First-principles data

[rev-vdW-DF2//r2SCAN+rVV10] SiH2I2 adsorbed on a free monolayer of WS2, coverage 0.72 per nm², intact (remark: not checked against measurements): Ead (negative values indicate attraction to the surface) = -0.43 eV
[HSE06-D3//r2SCAN+rVV10] acetylacetone (enol) adsorbed on diamond(111), with one H on each top C atom, adsorbed without dissociation, 1.14/nm² (remark: not checked against measurements): Ead (negative values indicate attraction to the surface) = -0.52 eV
[optB88-vdW//rev-vdW-DF2] Ir(CH₂CHCH₂)₃ adsorbed on Ir(111) with an O precoverage of 7.4 nm⁻², surface cell area 1.61 nm² (remark: the same calculation in rev-vdW-DF2 missed its lab check on clean surfaces): adsorption energy, with more negative values meaning stronger binding = -1.46 eV
[rev-vdW-DF2] chd adsorbed on Ru(0001) precovered with 0.6 cymene per nm², 1.59 nm² cell, chd: 1,3-cyclohexadiene, cymene: p-cymene (remark: this method missed its lab check on clean surfaces): adsorption energy, with more negative values meaning stronger binding = -2.17 eV
[rev-vdW-DF2//r2SCAN+rVV10] C₂H₄ at the mono-Cl-terminated Si(111) surface, one Cl per topmost Si, adsorbed without dissociation, 0.87/nm² (remark: not checked against measurements): Ead (negative values indicate attraction to the surface) = -0.15 eV
[rev-vdW-DF2] atomic I adsorbed on Co/Si-terminated CoSi(100) precovered with 13.7 Si per nm², 1.17 nm² cell (remark: this method missed its lab check on clean surfaces): adsorption energy, with more negative values meaning stronger binding = -2.66 eV, change in adsorption energy relative to the clean surface (positive = weaker binding) = 0.05 eV
[rev-vdW-DF2//r2SCAN+rVV10] InMe3 adsorbed on hydroxylated α-Al2O3(1-102), with 4.1 terminal OH and 4.1 bridging OH per nm², adsorbed without dissociation, 0.82/nm² (remark: not checked against measurements): Ead (negative values indicate attraction to the surface) = -1.03 eV
[HSE06-D3//r2SCAN+rVV10] PH₃ adsorbed on fluorinated monoclinic ZrO₂(001) with 7.5 bridging F per nm², adsorbed without dissociation, 0.93/nm² (remark: not checked against measurements): Ead (negative values indicate attraction to the surface) = -0.88 eV